Calculations on C20H32O2Si4 (space group P-1, No. 2) with r2SCAN+rVV10 yield an electric field gradient (EFG) V_zz at oxygen nuclei of 9.06 ×10²¹ V/m², an EFG asymmetry (O) of 0.11, a size of the O NMR quadrupolar coupling C_Q of 5.61 MHz and a highest ν_NQR(O) of 1.68 MHz. Calculations on Ba2SrGa2Si2 (space group Immm, No. 71) with r²SCAN yield an electric field gradient (EFG) V_zz at barium nuclei of -1.62 ×10²¹ V/m², an EFG asymmetry (Ba) of 0.03, a size of the Ba NMR quadrupolar coupling C_Q of 9.26 MHz, a highest ν_NQR(Ba) of 4.63 MHz, an electric field gradient (EFG) V_zz at strontium nuclei of 1.85 ×10²¹ V/m² and an EFG asymmetry (Sr) of 0.67.